Simulation summary

ZnCa$_2$F$_6$ [#164] / HSE06 / formation energy per atom: -3.39 eV/atom
AlCuNi$_2$ [#139], ε$_{biax}$ = +0.5% in the (001) plane / HSE06 (remark: without LO-TO splitting) / ω$_{max}$(Γ): 316 1/cm
CdBaOSe [#186], ε$_{biax}$ = -0.75% in the (0001) plane / LDA / average volume per atom: 23.5 Å³ per atom
ScK$_3$Cl$_6$ [#148], +2.4% strain along [0001], no Poisson relaxation / MACE-MPA-0 (machine-learned potential) / strain energy E$_s$: 1.195 meV/atom / σ$_{uniaxial}$ (tensile > 0): 0.496 GPa
VPd5 [Cmmm] / BEEF-vdW / mean density of states in a window of roughly ±0.2 eV centred on E$_F$: 1.095 states/eV per atom / spin polarization near the Fermi level: 45.49 % / highest spin magnetic moment among all atomic sites: 1.102 Bohr magnetons
Al3GaO4 [P1], +1.2% uniaxial strain along [001] / r²SCAN+D3(BJ) / average ε$_∞$: 3.899 / mean long-wavelength refractive index: 1.975
MgGa2PbN4 [I-42m] / PET-OMAD-S (machine-learned potential) / K$_0$: 140 GPa
Al$_2$Be$_2$Si$_2$P$_3$N$_3$ [#1] / optPBE-vdW / CBM effective mass: 0.51 mₑ
ordered Hf$_{0.5}$Ti$_{0.5}$MoN [#6], same cell size and shape as HfZr$_2$TiN$_2$ / PBEsol / mean density of states in a window of roughly ±0.2 eV centred on E$_F$: 0.694 states/eV per atom / direction-averaged Drude plasma frequency: 3.383 eV / ρ$_{0λ}$ averaged over transport directions: 14.10 10⁻¹⁶ Ω m²
ScTi2B6 [P6/mmm], on the lattice of ScV2B6 / r²SCAN-L / mean density of states in a window of roughly ±0.2 eV centred on E$_F$: 0.181 states/eV per atom
ZnCdMg$_4$Se$_6$ [#10] / PBEsol / orientationally averaged effective hole mass (harmonic average): 0.758 mₑ / isotropic shear modulus μ (Hill approximation): 39.10 GPa / aggregate Young's modulus Y (VRH): 98.45 GPa / Poisson's ratio (Hill): 0.259 / longitudinal wave velocity of the polycrystalline aggregate: 4.854 km s⁻¹
Hf$_2$N$_2$Se [#164] / RPA@r²SCAN / total-energy difference E − E_P63/mmc: 16.61 meV/atom
MnTa$_3$ [#123] / r2SCAN (remark: without LO-TO splitting) / ω$_{max}$(Γ): 267 1/cm
Sr$_3$Ba$_3$P$_3$ICl$_2$ [#8], ε$_{biax}$ = -1.2% in the (001) plane / HSE06 / average volume per atom: 34.2 Å³ per atom
ScBiO$_3$ [#161] / evGW@r²SCAN / theoretical electronic band gap: 4.49 eV
HfAl$_2$O$_5$ [#15] / r²SCAN+D3(BJ)-ATM / average ε$_∞$: 3.599 / mean long-wavelength refractive index: 1.897